Within r2SCAN, Ga3Cu6Sr2Ba (space group C2/m) is found to have a maximum zone-centre vibrational frequency of the computational cell of 226.5 cm-1 and a ΔH_mix relative to BaCu2Ga (R-3m) and SrCu2Ga (R-3m) of 3.631 meV atom⁻¹. Within r2SCAN, In4SiGe3O14 (space group R-3m) is found to have a maximum zone-centre vibrational frequency of the computational cell of 852.1 cm-1. Within r2SCAN, CdHOF (space group Pmn21) is found to have a maximum zone-centre vibrational frequency of the computational cell of 3548 cm-1. cubic GeTe (space group Fm-3m) was studied in optB88-vdW, where its maximum zone-centre vibrational frequency of the computational cell equals 73.55 cm-1.